| Crystal | Symmetry | System | Theory | Formation energy [eV] |
|---|---|---|---|---|
| Pb2CdSSe2 | I4mm | neutral V_S center, 30-atom cell, from the pure elements | r2SCAN meta-GGA | 2.42 |